Calculated properties

Within transition-state theory on r²SCAN+rVV10, the reaction O-H* + Hf(NMe2)4 → O-Hf(NMe2)3* + HNMe2 (Hf(NMe2)4 = tetrakis(dimethylamido)hafnium) at a full inhibitor layer of pinacolborane (bound by HBpin + H* → BC6H12O2* + H2; 3.3 per nm²) on amorphous HfO2 with 6.7 OH per nm² (1.19 nm² cell, gas at 10 Pa) (remark: not checked against measurements; from a constrained structure, not a true saddle; one patch of a glass that a learned potential made; with estimated vibrations) is found to have a log10 of the prefactor of the reaction from the adsorbed state in s⁻¹ at 250 °C of 9.9 and a log10 of the forward rate constant from the adsorbed state (s⁻¹) at 250 °C of -50.9.